First-principles data

Q: What does ωB97M-V/SMD//B3LYP-D4 with 12 explicit outer waters plus a DLPNO-CCSD(T) correction found without them give for the reaction [TiO(H3PO4)(H2O)4]²⁺ ⇌ [TiO(H2PO4)(H2O)4]⁺ + H⁺ in aqueous solution (ligand, in any protonation state: phosphate) (remark: the same calculation in ωB97M-V/SMD missed its lab check; the method's mean absolute error on like measurements is 1.9 log units)?
A: The pKa at 25 °C is -0.3.

Task: estimate the ωB97M-V/SMD//B3LYP-D4 with no outer waters and a literature proton hydration energy result for the deprotonation of aqueous [CuF2(H2O)4] to give [CuF2(OH)(H2O)]⁻, 2 H2O and H⁺ (remark: this method missed its lab check; the method's mean absolute error on like measurements is 4.1 log units).
Answer: pKa at 25 °C 8.4 and standard Gibbs energy of reaction at 25 °C 47.8 kJ/mol